{"compound": "LaRhPtGa2", "space_group": "P4/nmm", "method": "DFT (r2SCAN)", "ε2^inter(3 eV)": 9.9, "ε2^inter(5 eV)": 7.0}
{"compound": "MgSn₂", "space_group": "Fddd", "method": "DFT (r2SCAN)", "bulk resistivity times mean free path along the axis where the product is largest [×10⁻¹⁶ Ω m²]": 13.2}